Calculations on LiCl2 (P-1) with DFT-HSE06 yield a calculated E_g^dir of 4.38 eV and a calculated band gap including spin-orbit coupling of 4.15 eV.